DFT results

Crystal & Case & Theory & Remark & Lower limit of log10 of the uptake rate on Cl-terminated Si over that on SiO2 (400 °C) & Lower limit of log10 of the uptake rate on Cl-terminated Si over that on SiO2 (500 °C) & Lower limit of log10 of the uptake rate on Cl-terminated Si over that on SiO2 (600 °C) & Upper limit of log10 of the uptake rate on Cl-terminated Si over that on SiO2 (400 °C) & Upper limit of log10 of the uptake rate on Cl-terminated Si over that on SiO2 (500 °C) & Upper limit of log10 of the uptake rate on Cl-terminated Si over that on SiO2 (600 °C) \\
\hline
Si(100)-(2×1), with one Cl on each dimer atom versus amorphous SiO2 with 4.1 OH per nm² & initial uptake of methylsilane with no inhibitor, precursor at 10 Pa & transition-state theory on ωB97M-V//r2SCAN+rVV10 (no better than guessing on published processes) & r2SCAN+rVV10 missed its lab check on sticking probabilities; first steps on ideal surfaces, not a film's selectivity; one patch of a glass that a learned potential made; the limits are for a further step that takes 1 s or no time; the slab has a lower form; this approach missed its lab check on selectivity; uptake on Cl-terminated Si may be too high & -8.9 & -9.4 & -9.8 & -1.0 & -0.8 & -0.6 \\